Simulation summary

BaTiO3 in its perovskite form, (110) film, 0% epitaxial strain, R3m structure, pseudocubic cell with a ≤ b
functional: DFT-PBEsol
remark: the same calculation in r2SCAN+rVV10 missed its lab check; the cell is polar, so this may be a frozen ferroelectric's response; r2SCAN+rVV10 missed a lab check of how strain shifts anatase's soft mode
proportion of the ionic dielectric response along a arising from the soft phonon: 0.29
ratio of the soft-mode dielectric strength to the ionic permittivity along b: 0.29

m-zirconium(IV) oxide, selenium at the oxygen position, on O bonded to 3 Zr at 2.09 Å on average, magnetization 0 μB per cell at charge +4 and 1 μB per cell at charge +3, not the lowest-energy form at charge +4
functional: hybrid DFT (HSE06)
remark: it has rearranged away from the named sites; one charge is never the lowest (negative U); such values missed their lab check
E(q = +4, R_eq of q = +3) − E(q = +4, R_eq of q = +4): 2.06 eV
S_HR in charge state +4, from the geometry of charge state +3: 39
energy of the effective phonon mode at charge +4, 1D configuration coordinate for the +4/+3 transition: 50 meV
E(q = +3, R_eq of q = +4) − E(q = +3, R_eq of q = +3): 1.55 eV
S_HR in charge state +3, from the geometry of charge state +4: 67
energy of the effective phonon mode at charge +3, 1D configuration coordinate for the +4/+3 transition: 20 meV

zinc-blende carborundum, diffusion of the Sn_Si-V_Si complex, path: the lowest for long-range travel, charge +1
functional: hybrid DFT (HSE06)
remark: not checked against measurements
ΔP_min, lowest principal value of the transition-state elastic dipole tensor less the orientational average of the ground-state one (P > 0 for expansion): 5.9 eV
intermediate principal value of the saddle-point elastic dipole tensor relative to the orientation-averaged ground state (positive = expansive): 14.8 eV
largest eigenvalue of ΔP_ij = P_ij(saddle) − ⟨P_ij(ground state)⟩ averaged over orientations (positive for lattice expansion): 35.9 eV

hydrogen-covered AlN(000-1), reaction CH3(g) + H* → CH4(g) (abstraction by a radical) at a surface N atom, three-quarter H coverage of the outermost atoms, 1.00 nm² cell
functional: HSE06-D3(BJ)//r²SCAN+rVV10
remark: r2SCAN+rVV10 missed its lab check on barriers
activation energy E_a measured from the adsorbed state: 0.53 eV
E(TS) − E(separated reactants): 0.28 eV
reverse barrier from the adsorbed products: 0.40 eV